crystal & space group & method & avg. m_h* [m_e] \\
\hline
cubic ordered Mg0.125Zn0.875Se & F-43m & r2SCAN, averaged at 300 K, over all directions & 0.71 \\